Computed values

RPBE run on Cu-for-Mo substitution at the (211) twin boundary in C11b MoSi2, 0.85 nm² per solute atom (remark: not checked against measurements) finished: E_seg,min (from a substitutional site in bulk MoSi2, negative if bound) = -0.97 eV